When a nearest-neighbor Sc_Ga–N_i pair in hexagonal gallium(III) nitride (charge -1, C1 symmetry, local vibrational mode: the 3rd highest of 5) is calculated with r2SCAN (remark: the structure may be metastable in r2SCAN; may lie within the host's longitudinal optical band), the fractional contribution to the kinetic energy of the mode from one nitrogen atom located 1.45 Å from the defect nitrogen is 0.53, the KE(defect N)/KE(mode) is 0.12 and the mode KE fraction on one nearby N is 0.11.
When a nearest-neighbor Mg_In–N_P pair in zinc blende indium(III) phosphide (charge -1, C3v symmetry, local vibrational mode: the 2nd highest of 4, 2-fold degenerate) is calculated with r2SCAN, the KE(defect N)/KE(mode) is 0.94.